Simulation summary

* AlO3Sc perovskite (space group Pnma, No. 62), Fe substituting for Al, 1 in every 8 substituted: r²SCAN+rVV10 (remark: doubtful: it includes the strain energy of another functional's geometry) ΔE_sub 4.76 eV
* (110) Au2CuTi surface (space group P4/mmm, No. 123), slab thickness = 8.4 Å: PET-OMat-S (machine-learned potential) surface formation energy 1.27 J m-2